Simulation summary

Q: What does DFT (r2SCAN) give for TaAs2BiO10 (#42) (at 8 GPa)?
A: The density is 7.379 g/cm³, the mean distance to the nearest neighbour is 1.817 Å and the mean distance from the As site to its 6 nearest neighbours is 1.817 Å.